Computed values

Within r2SCAN, P on Mo's site in amorphous Mo2C (mean over sites) (remark: not checked against measurements; a learned potential made the glass; some hops end in hardly any well; some hops differ from the host atom's; sites were chosen for an easy hop of the host's atom) is found to have a difference in vacancy-mediated diffusion activation energy from Mo self-diffusion, taken as barrier difference less vacancy binding energy of 0.62 eV.